DFT results

When ScIrZn2 in I4/mmm is calculated with r²SCAN, the mean net atomic charge of Sc from Bader analysis is 1.59 e, the mean net atomic charge of Ir from Bader analysis is -1.52 e and the mean net atomic charge of Zn from Bader analysis is -0.04 e.